Compound; Symmetry; System; Method; Remark; net magnetic moment μ [Bohr magnetons per atom]
MnFe₃PdPt₅ intermetallic; Pmm2; lattice fixed to that of MnFe₃PdNi₅; LDA; doubtful; 0.42
vanadium(III) oxyfluoride; P4₁2₁2; -; r2SCAN; -; 0.67